Computed values

interstitial O near the a-HfO2/a-In2O3 interface, 2.3 Å into the amorphous In2O3 from interface 2, bonded to 1 In + 1 O at charge +2, bonded to 3 In at charge -2 by HSE06 (remark: one site in one model; the glass itself may hold the carrier; not converged with the cell's size; this method missed its lab check; includes rebonding) -> vertical level above valence band of amorphous In2O3 (charge +1 to 0) 3.03 eV, relaxation energy after the vertical transition (charge +1 to 0) 1.62 eV, mass-weighted displacement ΔQ between the charge states (+1/0) 12.6 amu^½ Å